Computed values

We ran ωB97X-D3(BJ) on gaseous CH2Br⁺ (singlet, cation of: bromomethyl radical) and found that its net Hirshfeld charge on the C atom is 0.21 e, its partial charge per H atom (Hirshfeld) is 0.15 e and its net Hirshfeld charge on the Br atom is 0.49 e.
When gaseous CF2Br (name: bromodifluoromethyl radical) is calculated with ωB97X-D3(BJ), the net Hirshfeld charge on the C atom is 0.11 e, the partial charge per F atom (Hirshfeld) is -0.06 e, the net Hirshfeld charge on the Br atom is 0.01 e, the unpaired spin population on carbon from Hirshfeld analysis is 0.63, the unpaired spin population on each fluorine from Hirshfeld analysis is 0.10 and the unpaired spin population on bromine from Hirshfeld analysis is 0.16.
We ran ωB97X-D3(BJ) on gaseous CFCl2I⁺ (doublet, cation of: dichlorofluoroiodomethane) and found that its net Hirshfeld charge on the C atom is 0.11 e, its net Hirshfeld charge on the F atom is 0.00 e, its least positive Hirshfeld partial charge among the chlorine atoms is 0.13 e, its highest q_Hirshfeld among the Cl atoms is 0.17 e, its net Hirshfeld charge on the I atom is 0.59 e and its unpaired spin population on carbon from Hirshfeld analysis is 0.01.
When gaseous CH2Cl2 (name: dichloromethane) is calculated with ωB97X-D3(BJ), the net Hirshfeld charge on the C atom is -0.03 e, the partial charge per H atom (Hirshfeld) is 0.07 e and the partial charge per Cl atom (Hirshfeld) is -0.05 e.
When gaseous CH2FBr⁻ (doublet, in loosely held pieces, anion of: bromofluoromethane) is calculated with ωB97X-D3(BJ), the net Hirshfeld charge on the C atom is -0.06 e, the partial charge per H atom (Hirshfeld) is 0.04 e, the net Hirshfeld charge on the F atom is -0.13 e, the net Hirshfeld charge on the Br atom is -0.87 e, the unpaired spin population on carbon from Hirshfeld analysis is 0.77 and the unpaired spin population on each hydrogen from Hirshfeld analysis is 0.05.
We ran ωB97X-D3(BJ) on gaseous CF3I⁻ (doublet, anion of: trifluoroiodomethane) and found that its net Hirshfeld charge on the C atom is 0.06 e, its partial charge per F atom (Hirshfeld) is -0.14 e, its net Hirshfeld charge on the I atom is -0.62 e, its unpaired spin population on carbon from Hirshfeld analysis is 0.47, its unpaired spin population on each fluorine from Hirshfeld analysis is 0.05 and its unpaired spin population on iodine from Hirshfeld analysis is 0.37.
When gaseous CCl2⁻ (doublet, anion of: dichloromethylene) is calculated with ωB97X-D3(BJ), the net Hirshfeld charge on the C atom is -0.39 e, the partial charge per Cl atom (Hirshfeld) is -0.31 e, the unpaired spin population on carbon from Hirshfeld analysis is 0.79 and the unpaired spin population on each chlorine from Hirshfeld analysis is 0.11.
When gaseous COCl2⁻ (doublet, anion of: carbonyl chloride) is calculated with ωB97X-D3(BJ), the net Hirshfeld charge on the C atom is 0.05 e, the net Hirshfeld charge on the O atom is -0.23 e, the partial charge per Cl atom (Hirshfeld) is -0.41 e, the unpaired spin population on carbon from Hirshfeld analysis is 0.37, the unpaired spin population on oxygen from Hirshfeld analysis is 0.01 and the unpaired spin population on each chlorine from Hirshfeld analysis is 0.31.
When gaseous CHCl⁻ (doublet, anion of: chloromethylene) is calculated with ωB97X-D3(BJ), the net Hirshfeld charge on the C atom is -0.57 e, the net Hirshfeld charge on the H atom is -0.06 e, the net Hirshfeld charge on the Cl atom is -0.37 e, the unpaired spin population on carbon from Hirshfeld analysis is 0.83, the unpaired spin population on hydrogen from Hirshfeld analysis is 0.06 and the unpaired spin population on chlorine from Hirshfeld analysis is 0.11.
We ran ωB97X-D3(BJ) on gaseous CHFI (name: fluoroiodomethyl radical) and found that its net Hirshfeld charge on the C atom is -0.03 e, its net Hirshfeld charge on the H atom is 0.06 e, its net Hirshfeld charge on the F atom is -0.07 e, its net Hirshfeld charge on the I atom is 0.04 e, its unpaired spin population on carbon from Hirshfeld analysis is 0.68 and its unpaired spin population on hydrogen from Hirshfeld analysis is 0.05.
We ran ωB97X-D3(BJ) on gaseous CHClI2⁺ (doublet, rearranged, cation of: chlorodiiodomethane) and found that its net Hirshfeld charge on the C atom is -0.04 e, its net Hirshfeld charge on the H atom is 0.10 e, its net Hirshfeld charge on the Cl atom is 0.10 e, its partial charge per I atom (Hirshfeld) is 0.42 e, its unpaired spin population on carbon from Hirshfeld analysis is 0.02 and its unpaired spin population on hydrogen from Hirshfeld analysis is 0.00.
When gaseous CN⁻ (singlet, anion of: cyano radical) is calculated with ωB97X-D3(BJ), the net Hirshfeld charge on the C atom is -0.48 e and the net Hirshfeld charge on the N atom is -0.52 e.